Relaxed structures from a DFT study of these cases:
- C on Ga's site with added H near the interface of Al2O3 on GaN(0001)
- C on Ga's site near the interface of Al2O3 on GaN(0001)

They can include metastable forms and reference structures, such as a clean host or a free molecule. Learned potentials proposed many of the starting structures, and made any amorphous part.

A periodic cell (Al52CGa74H4N75O79, charge -1), relaxed in HSE06:
285
Lattice="11.4785 0 0 -0.4415 11.47 0 -0.3313 -0.3754 23.6772" pbc="T T T"
N 0.796 10.107 0.01
N 8.74 2.455 0.119
N 2.524 4.012 0.084
N 10.953 4.787 0.123
N 7.859 5.502 0.051
N 6.539 0.173 0.241
N 0.338 1.696 0.186
N 4.74 6.276 0.184
N 1.683 7.064 0.242
N 6.966 8.557 0.162
N 3.905 9.365 0.193
N 10.045 7.834 0.282
N 9.154 10.885 0.282
Ga 5.16 1.488 0.683
Ga 2.157 2.199 0.712
Ga 7.355 3.739 0.682
Ga 2.547 10.639 0.741
Ga 10.477 3.008 0.778
Ga 4.307 4.476 0.763
Ga 1.219 5.249 0.807
Ga 9.579 6.005 0.804
Ga 6.55 6.755 0.783
Ga 3.466 7.58 0.838
Ga 0.348 8.379 0.796
Ga 5.668 9.829 0.84
Ga 10.969 11.346 0.794
Ga 8.303 0.727 0.861
Ga 8.693 9.082 0.896
N 5.193 1.449 2.666
N 2.113 2.213 2.676
N 10.5 2.969 2.723
N 7.396 3.729 2.677
N 4.299 4.498 2.72
N 1.213 5.276 2.748
N 6.513 6.789 2.741
N 0.361 8.379 2.706
N 2.557 10.641 2.683
N 10.956 11.387 2.716
N 8.295 0.682 2.783
N 9.613 6.017 2.755
N 3.395 7.568 2.783
N 8.749 9.074 2.827
N 5.656 9.848 2.773
Ga 5.636 3.222 3.341
Ga 6.512 0.185 3.377
Ga 3.435 0.943 3.358
Ga 0.357 1.69 3.38
Ga 8.728 2.478 3.378
Ga 2.537 3.987 3.37
Ga 10.934 4.736 3.4
Ga 7.833 5.503 3.356
Ga 4.734 6.285 3.37
Ga 1.597 7.081 3.379
Ga 10.126 7.803 3.355
Ga 6.972 8.565 3.415
Ga 3.858 9.374 3.378
Ga 0.812 10.143 3.445
Ga 9.207 10.884 3.405
N 6.53 0.173 5.322
N 3.457 0.972 5.303
N 0.349 1.702 5.327
N 8.73 2.452 5.33
N 5.637 3.243 5.296
N 2.524 4.005 5.324
N 10.915 4.702 5.349
N 7.817 5.519 5.305
N 4.672 6.326 5.32
N 1.348 7.087 5.336
N 10.314 7.707 5.312
N 3.87 9.363 5.318
N 0.841 10.2 5.301
N 9.226 10.864 5.345
N 7.04 8.569 5.354
Ga 4.297 4.51 5.938
Ga 8.311 0.65 5.968
Ga 5.199 1.452 5.96
Ga 2.108 2.194 5.982
Ga 10.504 2.92 5.997
Ga 7.399 3.723 5.957
Ga 1.18 5.204 6.049
Ga 9.579 5.941 5.987
Ga 6.491 6.802 5.953
C 0.128 7.587 5.976
Ga 3.315 7.627 5.955
Ga 8.858 9.077 5.967
Ga 5.654 9.854 5.96
Ga 2.515 10.645 5.984
Ga -0.45 11.338 6.011
N 0.119 7.598 7.253
N 8.32 0.651 7.917
N 5.201 1.458 7.903
N 2.112 2.207 7.943
N 7.408 3.719 7.899
N 4.312 4.514 7.876
N 9.544 5.958 7.92
N 6.518 6.808 7.89
N 3.407 7.597 7.875
N 8.792 9.079 7.897
N 5.653 9.874 7.901
N 2.577 10.671 7.928
N -0.02 -0.127 7.971
N 10.527 2.931 7.952
N 1.23 5.257 7.998
Ga 6.532 0.199 8.547
Ga 8.746 2.442 8.539
Ga 5.633 3.236 8.508
Ga 4.731 6.313 8.476
Ga 1.596 7.262 8.521
Ga 10.085 7.765 8.492
Ga 6.995 8.609 8.493
Ga 3.859 9.391 8.531
Ga 3.436 0.94 8.59
Ga 0.374 1.637 8.633
Ga 2.565 3.987 8.559
Ga 10.911 4.738 8.575
Ga 7.805 5.505 8.56
Ga 9.255 10.873 8.57
Ga 0.847 9.919 8.665
N 5.641 3.274 10.434
N 4.779 6.337 10.403
N 7.016 8.671 10.427
N 6.507 0.253 10.496
N 8.744 2.466 10.477
N 2.608 3.988 10.522
N 7.811 5.541 10.52
N 10.109 7.758 10.474
N 3.87 9.393 10.484
N 9.241 10.898 10.524
N 3.421 0.954 10.556
N 0.357 1.662 10.643
N 10.876 4.752 10.55
N 1.693 7.045 10.557
N 0.836 10.09 10.704
Ga 1.226 5.242 10.981
Ga 8.811 9.111 11.049
Ga 5.652 9.925 11.042
Ga 10.481 2.943 11.133
Ga 7.4 3.729 11.055
Ga 4.38 4.573 11.067
Ga 6.514 6.884 11.05
Ga 3.48 7.604 11.068
Ga 8.299 0.674 11.158
Ga 5.172 1.534 11.16
Ga 2.135 2.231 11.22
Ga 9.546 6.037 11.236
Ga 0.368 8.285 11.224
Ga 2.566 10.648 11.241
Ga -0.052 -0.164 11.324
H 8.34 0.658 12.701
O 1.083 5.049 12.826
O 6.6 7.4 12.818
O 4.859 1.928 12.939
O 7.326 3.398 12.884
O 4.758 4.779 12.925
O 3.896 7.515 12.877
O 9.102 8.971 12.892
O 5.365 9.992 12.869
O 1.845 2.485 13.074
O 10.394 3.016 13.082
O 9.042 6.153 13.116
O 2.591 10.88 13.146
O 0.224 7.887 13.168
O -0.265 10.768 13.15
Al 8.161 7.694 13.636
Al 5.606 3.314 13.74
Al 0.501 3.616 13.78
Al 5.313 8.376 13.788
Al 8.73 2.91 13.882
Al 4.024 6.083 13.908
Al 0.829 6.402 13.918
Al 4.213 10.881 13.928
Al 10.586 9.236 14.048
Al 1.14 11.176 14.332
Al 2.801 2.441 14.583
O 8.646 1.342 14.758
O -0.301 5.266 14.819
O 2.421 6.218 14.753
O 6.983 8.621 14.842
Al 9.331 5.75 14.893
O 5.512 0.476 15.026
O 4.111 3.601 15.016
O 5.093 6.863 15.047
O 4.281 9.415 14.97
O 9.635 7.629 15.101
O 0.412 0.816 15.197
O 6.645 2.988 15.234
O 8.977 4.03 15.181
O 9.445 10.252 15.218
O 3.002 0.809 15.29
O 0.724 9.663 15.254
Al 10.142 0.51 15.364
O 1.312 3.194 15.383
Al 7.009 1.183 15.588
O 7.529 5.944 15.665
Al 7.966 9.641 15.934
Al 6.506 7.327 16.11
Al 7.468 4.228 16.292
Al 4.478 0.854 16.507
Al 2.413 6.489 16.505
O 7.247 11.092 16.546
Al -0.169 5.05 16.615
Al 0.604 1.978 16.65
Al 4.353 3.969 16.74
Al 4.069 9.157 16.654
O 2.577 8.22 16.843
O 10.309 1.432 16.852
O 0.753 6.456 16.928
Al 0.98 9.126 16.898
O 9.73 5.83 16.973
Al 9.619 7.612 17.006
O 7.972 8.282 17.081
O 6.141 1.436 17.207
O 3.82 2.386 17.32
O 5.327 8.053 17.343
O 5.928 4.526 17.383
O 3.243 5.23 17.418
O 10.776 8.891 17.443
O -0.05 3.549 17.523
O 3.968 10.752 17.456
O 8.504 3.824 17.779
Al 9.561 2.464 18.033
Al 7.145 0.361 18.067
O 1.478 1.409 18.141
O 1.555 9.869 18.484
Al 9.065 5.362 18.701
O 8.486 1.186 18.758
Al 3.32 2.344 19.01
O 9.698 7.229 19.015
Al 5.069 7.685 19.059
Al 10.26 9.294 19.124
Al 1.518 -0.009 19.215
Al 5.897 4.651 19.206
O 5.899 10.797 19.246
O -0.642 11.014 19.321
Al 0.305 3.465 19.39
O 2.132 3.692 19.354
Al 2.929 5.333 19.376
O 4.65 6.021 19.426
O 3.742 8.817 19.418
O 8.671 10.12 19.361
Al 4.08 10.656 19.351
O 10.549 2.198 19.518
O 10.703 4.96 19.467
O 1.675 6.652 19.473
O 3.395 0.614 19.599
Al 9.849 0.5 19.681
O 4.816 3.292 19.694
O 7.539 5.208 19.717
Al 1.941 8.455 19.654
Al -0.196 6.668 19.817
O 6.486 8.104 19.944
Al 7.102 9.694 19.873
O 0.115 8.507 20.084
O 1.579 -0.267 21.131
O 0.537 3.628 21.315
O 3.048 5.142 21.309
O 3.97 10.626 21.321
O 9.305 0.628 21.414
O 6.731 2.11 21.36
O 3.399 2.296 21.54
O 2.039 8.665 21.468
Al 5.241 2.96 21.578
O 8.959 3.861 21.596
O 5.803 4.79 21.55
O 10.779 6.323 21.559
O 7.231 9.76 21.641
Al 3.163 0.464 21.677
Al 7.6 5.134 21.665
O 8.012 6.924 21.73
O 10.016 9.263 21.731
O 4.825 7.65 21.754
Al 0.474 9.605 21.755
Al 8.344 2.138 21.913
Al 2.233 3.653 21.874
Al 10.606 4.524 21.916
Al 6.626 8.072 21.901
Al 4.473 5.906 22.001
Al 3.66 9.012 22.018
Al 9.621 7.528 22.137
Al 8.757 10.475 22.144
H -0.01 1.309 22.844
H 6.244 -0.236 22.9
H 1.366 6.702 22.902
N 3.095 0.524 23.645
N 5.255 2.874 23.658

A periodic cell (Al52CGa74H4N75O79, charge +3), relaxed in HSE06:
285
Lattice="11.4785 0 0 -0.4415 11.47 0 -0.3313 -0.3754 23.6772" pbc="T T T"
N 5.591 3.256 0.007
N 0.801 10.109 0.038
N 8.736 2.467 0.126
N 2.523 4.028 0.086
N 10.951 4.805 0.144
N 7.864 5.514 0.086
N 6.537 0.178 0.244
N 0.336 1.708 0.188
N 4.74 6.285 0.205
N 6.976 8.562 0.186
N 3.908 9.366 0.197
N 1.682 7.079 0.275
N 10.05 7.842 0.312
N 9.151 10.891 0.295
Ga 5.162 1.498 0.659
Ga 2.161 2.215 0.681
Ga 7.353 3.753 0.672
Ga 2.557 10.644 0.711
Ga 8.299 0.738 0.843
Ga 10.47 3.025 0.755
Ga 4.308 4.484 0.751
Ga 1.221 5.262 0.804
Ga 9.578 6.024 0.815
Ga 6.551 6.763 0.785
Ga 3.469 7.588 0.839
Ga 0.344 8.386 0.803
Ga 5.672 9.833 0.824
Ga 10.964 11.357 0.764
Ga 8.697 9.088 0.903
N 5.199 1.459 2.667
N 2.111 2.232 2.671
N 10.497 2.986 2.721
N 7.405 3.747 2.692
N 4.302 4.511 2.729
N 2.57 10.654 2.686
N 10.947 11.408 2.719
N 8.294 0.693 2.781
N 1.216 5.31 2.784
N 9.629 6.051 2.805
N 6.516 6.8 2.761
N 3.389 7.577 2.817
N 0.369 8.393 2.758
N 5.665 9.852 2.777
N 8.77 9.073 2.868
Ga 3.445 0.966 3.317
Ga 0.358 1.717 3.337
Ga 5.645 3.232 3.324
Ga 0.822 10.173 3.347
Ga 6.513 0.19 3.36
Ga 8.724 2.486 3.364
Ga 2.548 4.001 3.351
Ga 10.936 4.746 3.385
Ga 7.84 5.516 3.357
Ga 4.745 6.29 3.369
Ga 1.608 7.098 3.419
Ga 10.143 7.818 3.412
Ga 6.979 8.569 3.414
Ga 3.88 9.377 3.36
Ga 9.19 10.894 3.389
N 0.856 10.372 5.243
N 6.517 0.177 5.313
N 3.442 0.987 5.285
N 0.35 1.71 5.303
N 8.727 2.459 5.325
N 5.637 3.25 5.291
N 2.521 4.024 5.319
N 10.922 4.712 5.343
N 7.849 5.544 5.319
N 4.684 6.332 5.33
N 3.867 9.363 5.32
N 9.199 10.871 5.343
N 7.042 8.576 5.363
N 1.333 7.203 5.5
N 10.432 7.793 5.499
Ga 5.21 1.463 5.949
Ga 4.305 4.517 5.937
Ga 11.369 -0.066 5.993
Ga 8.28 0.67 5.964
Ga 2.103 2.215 5.973
Ga 10.476 2.934 5.995
Ga 7.401 3.74 5.957
Ga 1.167 5.191 6.03
Ga 9.6 5.941 6.005
Ga 6.504 6.808 5.962
Ga 3.367 7.624 5.993
Ga 8.816 9.106 6.017
Ga 5.665 9.863 5.958
Ga 2.588 10.665 5.96
C 0.207 7.775 6.158
N 0.285 8.079 7.507
N -0.088 -0.118 7.929
N 8.29 0.649 7.909
N 5.173 1.436 7.887
N 2.088 2.18 7.924
N 10.507 2.923 7.939
N 7.405 3.722 7.897
N 4.303 4.498 7.869
N 9.584 5.972 7.918
N 6.527 6.801 7.894
N 3.411 7.565 7.903
N 8.766 9.075 7.929
N 5.629 9.866 7.894
N 2.538 10.608 7.894
N 1.2 5.211 7.96
Ga 5.629 3.218 8.514
Ga 4.763 6.28 8.501
Ga 1.685 7 8.527
Ga 10.022 7.743 8.54
Ga 6.964 8.6 8.526
Ga 3.874 9.351 8.549
Ga 6.509 0.187 8.563
Ga 3.43 0.929 8.588
Ga 0.345 1.662 8.647
Ga 8.723 2.429 8.557
Ga 2.578 3.947 8.562
Ga 10.886 4.708 8.614
Ga 7.811 5.502 8.578
Ga 0.812 10.153 8.57
Ga 9.18 10.87 8.598
N 5.624 3.242 10.427
N 4.771 6.306 10.409
N 6.982 8.658 10.441
N 6.48 0.238 10.495
N 3.389 0.908 10.523
N 8.736 2.44 10.479
N 2.595 3.962 10.501
N 7.803 5.524 10.521
N 1.675 7.022 10.485
N 10.081 7.74 10.472
N 3.848 9.363 10.464
N 0.789 9.974 10.495
N 9.211 10.874 10.52
N 0.341 1.614 10.618
N 10.867 4.725 10.557
Ga 1.215 5.205 11.005
Ga 7.384 3.706 11.063
Ga 4.372 4.542 11.09
Ga 6.498 6.862 11.088
Ga 3.477 7.576 11.076
Ga 8.77 9.093 11.083
Ga 5.624 9.916 11.081
Ga 8.27 0.66 11.187
Ga 5.141 1.508 11.173
Ga 2.119 2.199 11.214
Ga 10.467 2.909 11.171
Ga 0.328 8.21 11.243
Ga 2.533 10.592 11.2
Ga 9.527 6.01 11.279
Ga -0.518 11.248 11.291
H 8.307 0.592 12.722
O 1.105 5.034 12.825
O 6.579 7.406 12.83
O 4.777 1.927 12.932
O 7.313 3.346 12.867
O 4.778 4.772 12.916
O 3.876 7.509 12.865
O 9.093 8.933 12.891
O 5.297 10.019 12.874
O 1.836 2.454 13.03
O 10.397 3.006 13.081
O 9.036 6.135 13.117
O 0.236 7.828 13.118
O -0.228 10.677 13.057
O 2.534 10.813 13.058
Al 8.138 7.674 13.67
Al 5.601 3.286 13.756
Al 0.517 3.595 13.799
Al 5.284 8.415 13.814
Al 8.717 2.907 13.904
Al 4.05 6.081 13.905
Al 0.857 6.377 13.943
Al 4.127 10.938 13.961
Al 10.571 9.184 14.074
Al 1.128 11.097 14.309
Al 2.853 2.367 14.507
O 8.676 1.328 14.742
O 2.453 6.187 14.745
O -0.266 5.228 14.825
O 6.972 8.642 14.839
Al 9.353 5.745 14.911
O 5.564 0.483 15.007
O 4.133 3.558 14.987
O 5.087 6.891 15.047
O 4.243 9.448 14.972
O 9.649 7.63 15.083
O 0.445 0.747 15.2
O 3.095 0.693 15.16
O 6.684 2.978 15.212
O 8.98 4.038 15.176
O 0.697 9.567 15.208
O 9.449 10.255 15.188
O 1.378 3.114 15.339
Al 10.164 0.508 15.381
Al 7.052 1.175 15.591
O 7.537 5.965 15.645
Al 7.973 9.654 15.926
Al 6.509 7.343 16.118
Al 7.467 4.24 16.277
Al 4.539 0.841 16.5
Al 2.454 6.506 16.489
Al 0.643 2.002 16.644
Al -0.128 5.12 16.636
O 7.286 11.108 16.558
Al 4.334 3.952 16.714
Al 4.086 9.178 16.663
O 10.344 1.512 16.819
O 0.753 6.601 16.815
O 2.624 8.22 16.844
Al 0.964 9.006 16.869
O 9.748 5.838 16.956
Al 9.607 7.617 17.023
O 7.969 8.29 17.069
O 6.171 1.446 17.203
O 3.818 2.354 17.269
O 5.913 4.527 17.341
O 3.209 5.203 17.406
O 5.339 8.069 17.351
O 10.747 8.909 17.431
O 0.076 3.62 17.513
O 3.995 10.766 17.472
O 8.506 3.84 17.769
Al 9.532 2.461 18.031
Al 7.153 0.362 18.076
O 1.532 1.417 18.136
O 1.539 9.83 18.457
Al 9.06 5.368 18.701
O 8.501 1.179 18.761
Al 3.262 2.311 18.943
O 9.687 7.212 19.004
Al 5.073 7.689 19.062
Al 10.28 9.333 19.104
Al 1.539 -0.034 19.188
Al 5.882 4.645 19.158
O 5.916 10.799 19.26
O -0.628 11.045 19.297
Al 0.309 3.488 19.383
O 2.14 3.682 19.401
Al 2.926 5.331 19.375
O 4.646 6.02 19.412
O 1.652 6.647 19.443
O 3.747 8.82 19.45
O 8.695 10.127 19.415
Al 4.102 10.657 19.365
O 10.556 2.22 19.489
O 10.692 4.965 19.484
O 3.395 0.604 19.614
Al 1.936 8.45 19.646
Al 9.869 0.52 19.694
O 4.802 3.289 19.664
O 7.519 5.202 19.709
Al -0.214 6.679 19.83
Al 7.114 9.693 19.885
O 6.488 8.104 19.96
O 0.097 8.517 20.091
O 1.582 -0.284 21.133
O 0.525 3.628 21.331
O 3.041 5.164 21.318
O 3.979 10.628 21.341
O 9.323 0.646 21.431
O 6.72 2.105 21.374
Al 5.227 2.962 21.519
O 2.03 8.643 21.477
Al 3.167 0.466 21.646
O 3.414 2.298 21.574
O 8.95 3.87 21.611
O 5.797 4.782 21.579
Al 7.589 5.135 21.63
O 10.78 6.334 21.58
Al 0.473 9.595 21.745
O 7.234 9.76 21.661
Al 2.234 3.658 21.838
O 8.014 6.918 21.753
O 4.835 7.646 21.78
O 10.031 9.268 21.782
Al 8.338 2.145 21.904
Al 10.6 4.535 21.907
Al 6.629 8.072 21.896
Al 4.474 5.907 22.003
Al 3.659 9.004 21.996
Al 9.62 7.535 22.15
Al 8.761 10.48 22.135
H -0.014 1.32 22.846
H 6.24 -0.235 22.901
H 1.36 6.726 22.933
N 3.095 0.532 23.653

A periodic cell (Al52CGa74H5N75O79), relaxed in r2SCAN:
286
Lattice="11.4785 0 0 -0.4415 11.47 0 -0.3313 -0.3754 23.6772" pbc="T T T"
N 3.405 0.882 -0.001
N 7.845 5.495 0.034
N 0.782 10.082 0.049
N 8.735 2.456 0.116
N 2.504 4.012 0.107
N 10.953 4.781 0.144
N 6.947 8.553 0.147
N 6.531 0.173 0.234
N 0.327 1.672 0.226
N 4.725 6.269 0.189
N 3.884 9.364 0.216
N 1.668 7.064 0.27
N 10.027 7.825 0.283
N 9.157 10.89 0.295
Ga 5.148 1.482 0.678
Ga 2.145 2.198 0.725
Ga 7.343 3.735 0.676
Ga 10.468 3.002 0.786
Ga 4.298 4.467 0.764
Ga 1.211 5.258 0.844
Ga 9.559 5.998 0.807
Ga 6.544 6.75 0.774
Ga 0.315 8.351 0.838
Ga 5.659 9.828 0.83
Ga 2.519 10.623 0.778
Ga 10.965 11.317 0.84
Ga 8.295 0.73 0.856
Ga 3.455 7.573 0.855
Ga 8.671 9.079 0.884
N 5.169 1.437 2.668
N 2.095 2.219 2.698
N 10.503 2.956 2.739
N 7.379 3.716 2.673
N 4.288 4.487 2.725
N 9.59 5.99 2.739
N 6.511 6.785 2.73
N 8.283 0.688 2.781
N 1.214 5.309 2.803
N 3.393 7.567 2.806
N 0.298 8.317 2.761
N 8.697 9.092 2.792
N 5.635 9.859 2.761
N 2.499 10.613 2.761
N 10.966 11.335 2.798
Ga 3.413 0.944 3.344
Ga 5.626 3.212 3.336
Ga 6.501 0.186 3.368
Ga 0.347 1.673 3.384
Ga 8.718 2.481 3.374
Ga 2.526 4.001 3.386
Ga 10.921 4.746 3.398
Ga 7.823 5.489 3.361
Ga 4.747 6.272 3.353
Ga 10.008 7.782 3.444
Ga 6.945 8.567 3.408
Ga 3.867 9.367 3.384
Ga 9.165 10.866 3.405
Ga 1.601 7.113 3.469
Ga 0.767 10.022 3.478
N 6.52 0.192 5.319
N 3.411 0.978 5.304
N 0.357 1.61 5.344
N 8.741 2.458 5.33
N 5.621 3.22 5.297
N 2.494 4.06 5.347
N 10.935 4.726 5.346
N 7.81 5.472 5.304
N 4.757 6.276 5.304
N 9.932 7.747 5.304
N 6.927 8.59 5.343
N 3.883 9.383 5.331
N 9.182 10.86 5.348
N 1.56 7.281 5.491
N 0.815 9.855 5.493
Ga 4.302 4.499 5.934
Ga 9.589 6.03 5.925
Ga 6.545 6.789 5.935
Ga 3.502 7.572 5.943
Ga 8.757 9.043 5.935
Ga 8.299 0.669 5.961
Ga 5.191 1.454 5.954
Ga 2.082 2.238 5.985
Ga 10.515 2.931 5.98
Ga 7.396 3.719 5.953
Ga 1.153 5.359 6.021
Ga 5.649 9.881 5.962
Ga 2.588 10.685 5.971
Ga 10.945 11.272 6.025
C 1.106 8.545 6.295
H 2.055 8.822 6.726
N 0.439 8.342 7.673
N 8.306 0.671 7.914
N 5.188 1.456 7.9
N 2.104 2.212 7.941
N 10.531 2.944 7.941
N 7.423 3.734 7.904
N 4.323 4.514 7.875
N 9.618 6.002 7.888
N 6.558 6.812 7.883
N 3.471 7.579 7.901
N 8.774 9.101 7.897
N 5.656 9.891 7.909
N 2.568 10.653 7.926
N -0.059 -0.107 7.962
N 1.219 5.278 7.973
Ga 10.105 7.794 8.402
Ga 8.747 2.451 8.542
Ga 5.647 3.238 8.51
Ga 2.579 3.989 8.542
Ga 7.859 5.529 8.542
Ga 4.797 6.297 8.491
Ga 7 8.614 8.499
Ga 3.9 9.377 8.546
Ga 6.528 0.21 8.559
Ga 3.44 0.953 8.593
Ga 0.359 1.668 8.629
Ga 10.904 4.745 8.572
Ga 1.716 7.06 8.554
Ga 0.823 10.1 8.594
Ga 9.198 10.875 8.569
N 5.646 3.26 10.435
N 4.797 6.322 10.411
N 10.125 7.764 10.42
N 7.011 8.665 10.433
N 6.504 0.255 10.507
N 3.414 0.935 10.543
N 8.754 2.455 10.48
N 2.613 3.983 10.502
N 10.891 4.744 10.544
N 7.832 5.539 10.505
N 1.713 7.042 10.525
N 3.876 9.382 10.48
N 0.821 10.014 10.546
N 9.232 10.891 10.512
N 0.361 1.637 10.624
Ga 7.41 3.728 11.048
Ga 1.235 5.224 10.988
Ga 8.813 9.096 11.031
Ga 10.488 2.931 11.14
Ga 4.39 4.561 11.07
Ga 6.53 6.872 11.058
Ga 3.508 7.593 11.076
Ga 5.661 9.925 11.06
Ga 8.299 0.67 11.177
Ga 5.165 1.526 11.174
Ga 2.136 2.221 11.204
Ga 9.561 6.042 11.224
Ga 0.352 8.239 11.225
Ga 2.557 10.617 11.199
Ga -0.497 11.271 11.279
H 8.341 0.614 12.71
O 1.116 5.042 12.822
O 6.588 7.39 12.821
O 4.804 1.939 12.947
O 7.326 3.376 12.872
O 4.777 4.784 12.914
O 3.879 7.512 12.881
O 9.106 8.947 12.868
O 5.346 10.002 12.873
O 1.848 2.467 13.041
O 10.408 3.009 13.076
O 9.053 6.144 13.099
O 0.239 7.858 13.132
O -0.228 10.706 13.07
O 2.567 10.839 13.081
Al 8.152 7.683 13.632
Al 5.612 3.316 13.743
Al 0.52 3.603 13.784
Al 5.301 8.388 13.799
Al 8.739 2.907 13.877
Al 4.03 6.073 13.913
Al 0.847 6.388 13.924
Al 4.176 10.904 13.933
Al 10.58 9.203 14.043
Al 1.141 11.142 14.295
Al 2.849 2.407 14.526
O 8.659 1.34 14.748
O -0.28 5.242 14.815
O 2.43 6.206 14.758
O 6.977 8.629 14.833
Al 9.346 5.744 14.886
O 5.543 0.473 15.011
O 4.124 3.605 14.992
O 5.088 6.869 15.05
O 4.255 9.427 14.967
O 9.658 7.63 15.08
O 3.05 0.748 15.21
O 0.421 0.787 15.159
O 6.655 2.984 15.226
O 8.985 4.027 15.171
O 0.716 9.628 15.22
O 9.442 10.248 15.182
Al 10.148 0.503 15.358
O 1.361 3.151 15.357
Al 7.03 1.182 15.591
O 7.531 5.947 15.633
Al 7.965 9.647 15.927
Al 6.509 7.327 16.112
Al 7.468 4.23 16.282
Al 4.505 0.844 16.498
Al 2.418 6.495 16.508
Al 0.626 1.973 16.628
Al -0.165 5.065 16.624
O 7.265 11.099 16.556
Al 4.347 3.969 16.723
Al 4.071 9.164 16.657
O 10.331 1.429 16.839
O 2.585 8.223 16.838
O 9.726 5.832 16.949
O 0.743 6.495 16.902
Al 0.977 9.111 16.884
Al 9.625 7.615 17.007
O 7.974 8.276 17.064
O 6.151 1.442 17.207
O 3.816 2.372 17.274
O 5.331 8.06 17.343
O 5.924 4.531 17.366
O 3.229 5.218 17.409
O 10.765 8.912 17.425
O -0.026 3.55 17.499
O 3.975 10.758 17.459
O 8.508 3.823 17.764
Al 9.57 2.463 18.019
Al 7.151 0.37 18.079
O 1.514 1.391 18.108
O 1.551 9.86 18.473
Al 9.054 5.366 18.691
O 8.495 1.197 18.757
Al 3.281 2.321 18.957
O 9.691 7.231 18.995
Al 5.063 7.683 19.058
Al 10.261 9.306 19.111
Al 1.525 -0.019 19.209
Al 5.882 4.642 19.197
O 2.122 3.682 19.337
O 5.901 10.807 19.258
O -0.638 11.024 19.309
Al 0.301 3.482 19.389
O 10.704 4.97 19.433
Al 2.923 5.321 19.378
O 4.64 6.017 19.417
O 3.738 8.819 19.42
O 8.671 10.125 19.35
Al 4.084 10.659 19.365
O 10.566 2.201 19.503
O 1.671 6.646 19.463
O 3.386 0.609 19.607
Al 9.857 0.508 19.683
O 4.789 3.278 19.672
O 7.528 5.204 19.704
Al 1.936 8.451 19.655
Al -0.202 6.67 19.814
O 6.481 8.105 19.943
Al 7.104 9.696 19.875
O 0.106 8.506 20.076
O 1.567 -0.278 21.145
O 6.724 2.104 21.349
O 0.529 3.635 21.316
O 3.034 5.133 21.311
O 3.962 10.622 21.34
O 9.315 0.632 21.416
O 5.788 4.781 21.537
O 2.026 8.652 21.478
O 3.386 2.289 21.571
Al 5.223 2.948 21.558
O 8.961 3.861 21.589
O 10.773 6.316 21.556
O 7.24 9.761 21.644
Al 3.149 0.459 21.693
Al 7.59 5.131 21.652
O 8.006 6.921 21.721
O 10.02 9.263 21.743
O 4.81 7.647 21.755
Al 0.463 9.593 21.775
Al 8.341 2.138 21.905
Al 2.22 3.647 21.893
Al 10.603 4.521 21.941
Al 6.617 8.071 21.89
Al 4.459 5.901 22.002
Al 3.646 9.006 22.036
Al 9.615 7.524 22.138
Al 8.764 10.482 22.154
H 6.236 -0.229 22.89
H -0.027 1.257 22.883
H 1.343 6.705 22.926
N 5.244 2.866 23.655
